First-principles data

intermetallic Au2CuZn4 (0001) (R-3m) (13.6 Å film) was studied in PET-OMat-S (machine-learned potential), where its surface energy γ equals 0.69 J/m².
A neutral vacancy on the Zn sublattice (V_Zn) (site 1 of 4) in magnesium zinc oxide MgZn7O8 (C2) (32-atom cell) was studied in r²SCAN, where its mean outward NN displacement Δr around the defect equals 0.199 Å and its maximum host-atom displacement Δr_max equals 0.218 Å.
the titanium gallium oxide Ti6Ga2O (Fm-3m) was studied in GGA-PBEsol, where its frequency of the lowest Γ-point optical mode (negative values denote imaginary frequencies) equals 151.3 1/cm.
Within r²SCAN, the hafnium molybdenum carbide Hf2Mo2C3 (C2/m) is found to have an E_form of -0.68 eV per atom.